Simulation summary

- tetragonal CuBaLiAs2 (#119): DFT (r2SCAN) mean Li Bader volume 3.5 Å^3, mean Ba Bader volume 25.5 Å^3, mean Cu Bader volume 16.2 Å^3, mean As Bader volume 29.0 Å^3
- monoclinic MnSbS2Cl (#12): DFT (r2SCAN) volume per atom 22.6 Å³/atom
- rhombohedral UTl2Te3O12 (#166): DFT (r2SCAN) DOS at the Fermi level (SOC included) 0.10 per eV per atom
- SmRhSn (P-62m): DFT (r2SCAN) unscreened Drude ħω_p 3.31 eV, minimum principal-axis bare plasma energy ħω_p,min 2.73 eV, lowest-energy plasmon 14.54 eV, solar absorptivity of the opaque material 49 %, daylight transmission at 10 nm thickness 21 %, hyperbolic bandwidth 0.00 eV